Calculated properties

## C9H7BrCuN3O2 in P-1, (111) surface, ending in CNH2Br over CuC4N2H, from the bulk band edges
HSE06 results
electron affinity: 3.1 eV

## (101) Ba2 Fe3 O8 Y1 surface in P4/mmm, terminated by O over YFeO, from the bulk band edges
HSE06 results
electron affinity: 2.6 eV

## MgHfF6 in Fm-3m, (100) surface, ending in half a plane of F over MgHfF4, from the bulk band edges
r²SCAN results
electron affinity: 2.4 eV

## (102) O1 Se1 Zn2 surface in I-42d, terminated by Zn over Zn$_{2}$O$_{2}$Se$_{2}$, from the bulk band edges
r²SCAN results
electron affinity: 4.8 eV

## (001) Ba1 Ge4 Rh2 S6 surface in Pbca, terminated by GeS over Ge, from the bulk band edges
r²SCAN results
electron affinity: 3.8 eV

## (011) Ba2 N1 O3 Ta1 surface in Cmcm, terminated by Ba2 N1 O3 Ta1 over Ba2 N1 O3 Ta1, from the bulk band edges
r²SCAN results
electron affinity: 1.9 eV

## (10-11) Na1 S2 Tm1 surface in R-3m, terminated by a half-occupied layer of Na over S, from the bulk band edges
HSE06 results
remark: 4f levels left out
electron affinity: 2.5 eV

## (001) scheelite-type CaSeO$_{4}$ surface, terminated by 2 O over CaSe, from the bulk band edges
HSE06 results
electron affinity: 3.2 eV

## (01-1) Cr4 Cu3 O24 P6 surface in P-1, terminated by O over a half-occupied layer of O, Cu and PO$_{2}$, from the bulk band edges
HSE06 results
electron affinity: 4.5 eV

## (010) O5 P2 surface in Fdd2, terminated by a half-occupied layer of O over O and P, from the bulk band edges
r²SCAN results
electron affinity: 4.0 eV

## (11-20) Ba2 Ni1 O6 Te1 surface in R-3m, terminated by 2 O over Ba$_{2}$NiTeO$_{2}$, from the bulk band edges
r2SCAN+U results
electron affinity: 3.1 eV

## (001) Nb2 Pd1 Ru1 Sn2 surface in I-42d, terminated by a half-occupied layer of RuPd over Nb$_{2}$Sn$_{2}$, from the bulk band edges
r²SCAN results
electron affinity: 3.8 eV

## Gd2ZrO5 in Cmcm, (001) surface, ending in Gd over O, from the bulk band edges
HSE06 results
electron affinity: -0.6 eV

## SrV(PO4)2 in C2/m, (001) surface, ending in half a plane of Sr over O, from the bulk band edges
HSE06 results
electron affinity: 2.3 eV

## (112) Cl7 Mn2 Rb3 surface in I4/mmm, terminated by a half-occupied layer of Cl over Cl, Rb, a half-occupied layer of Cl and Mn, from the bulk band edges
HSE06 results
electron affinity: 2.1 eV

## CaMgSi in Pnma, (100) surface, ending in Ca over Mg, from the bulk band edges
HSE06 results
electron affinity: 1.8 eV

## LiErO2 in I41/amd, (101) surface, ending in Li over O, from the bulk band edges
r²SCAN results
remark: 4f levels left out
electron affinity: 0.9 eV

## (001) Ge1 O1 Se2 Sr1 surface in P2$_{1}$2$_{1}$2$_{1}$, terminated by Se over Sr, from the bulk band edges
r²SCAN results
electron affinity: 2.7 eV

## Ca4TiN4 in P-1, (001) surface, ending in Ca over CaN, from the bulk band edges
r²SCAN results
electron affinity: 0.4 eV

## (110) Al2 Ca3 P4 surface in C2/c, terminated by AlP over Ca, from the bulk band edges
r²SCAN results
electron affinity: 2.6 eV

## (10-12) Ga1 N5 Sr6 surface in P6$_{3}$/mcm, terminated by Sr over N, from the bulk band edges
HSE06 results
electron affinity: 1.4 eV

## (110) Ag2 Cd1 Sn1 Te4 surface in I-42m, terminated by Ag$_{2}$Te$_{2}$ over CdSnTe$_{2}$, from the bulk band edges
r2SCAN+rVV10 results
electron affinity: 5.4 eV

## Sr3GaP3 in Cmce, (100) surface, ending in 2 Sr over 2 P, from the bulk band edges
r2SCAN+rVV10 results
electron affinity: 2.5 eV

## (110) Ge3 O8 Zn2 surface in C2/m, terminated by O over O and Zn, from the bulk band edges
HSE06 results
electron affinity: 4.5 eV